Simulation summary

Calculations on a vacancy of Y in cubic Y2O3 (space group Ia-3) (charge -2, spin 1/2, on the Y site with 6 O at a mean 2.28 Å, about C1 symmetry, nucleus: Y with 6 O at 2.23 to 2.32 Å, 2.3 Å from the atom with the most spin) with r²SCAN on HSE06 geometries (remark: this charge is never the stable one; the isotropic part lacks core polarization) yield an isotropic hyperfine constant a of yttrium-89 of 6.86 MHz and a ⁸⁹Y uniaxial hyperfine constant (A∥ − a_iso)/2 of -0.45 MHz.